Simulation summary

PBE run on PbCdSSe (R3m) finished: volume per atom = 25 Å^3/atom